Simulation summary

ScOF (P41212), P substituting for O, 1 in 16 | r2SCAN | substitution energy: 7.7 eV
SrPt₃P (C2/m), aluminum at the platinum position (Al_Pt) (12-fold site), 1 in 18 | HSE06 (remark: doubtful: it includes the strain energy of another functional's geometry) | substitution energy: 0.2 eV
Zr₂PdAl₃ (R3̄m), yttrium at the zirconium position (Y_Zr), 1 in 8 | PET-MAD-S 1.6 (machine-learned potential) | substitution energy: 0.3 eV
Ca3YAl8 (P3m1), Na substituting for Ca (next to 12 Al and 4 Ca), 1 in 9 | HSE06 | substitution energy: 0.9 eV
SiGe (P3m1), sulfur at the germanium position (S_Ge) (site 1 of 3), 1 in 12 | PBEsol | substitution energy: 0.7 eV
SnGe₃O₈ (C2), aluminum at the germanium position (Al_Ge) (site 2 of 2), 1 in 6 | HSE06 | substitution energy: -0.4 eV
Sr₂Hf₃S₈ (C2/m), chlorine at the sulfur position (Cl_S) (site 1 of 3), 1 in 16 | HSE06 | substitution energy: 0.7 eV
β-lithium orthotantalate, ruthenium at the tantalum position (Ru_Ta), 1 in 4 | HSE06 | substitution energy: 7.3 eV
Ti2Pt9In (P4/mmm), W substituting for Ti, 1 in 4 | TM (remark: doubtful: it includes the strain energy of another functional's geometry) | substitution energy: 2.9 eV
L12 TaCo3 (Pm-3m), Sb substituting for Co, 1 in 24 | vdW-DF-cx (remark: doubtful: it includes the strain energy of another functional's geometry) | substitution energy: 1.0 eV
W₂Mo₇Pt₃ (Pm), hafnium at the tungsten position (Hf_W) (site 2 of 2), 1 in 4 | SevenNet-l3i5 (machine-learned potential) | substitution energy: -1.2 eV
Ti₃MnRh₂ (P4/mmm), zirconium at the titanium position (Zr_Ti) (14-fold site), 1 in 12 | r2SCAN+SOC | substitution energy: 0.5 eV